Computed values

According to DFT (PBEsol), Ti5NbAl2C4 in P3m1 has a bulk elastic modulus of 174 GPa. According to HSE06 hybrid DFT, RbAlC2O6 in R-3 has a bulk elastic modulus of 64 GPa. At the PET-OMat-S (machine-learned potential) level, ScPt6Cu in P4/mmm shows a bulk elastic modulus of 203 GPa. According to DFT (PBEsol), Ti2IrCo5 in Amm2 has a bulk elastic modulus of 249 GPa. At the rVV10 level, As2STeSe in P2/m shows a bulk elastic modulus of 39 GPa. At the DFT (PBEsol) level, CaZrO3 in R3c shows a bulk elastic modulus of 154 GPa. Experiment gives CaZrO3 (GdFeO3-type perovskite, Pnma) a bulk modulus of 154 GPa (isothermal, from high-pressure compression). According to DFT (PBEsol), ZnHg4SSe4 in Imm2 has a bulk elastic modulus of 56 GPa. According to HSE06 hybrid DFT, Ti3Ta2NbCu3Ru3 in Cmm2 has a bulk elastic modulus of 207 GPa.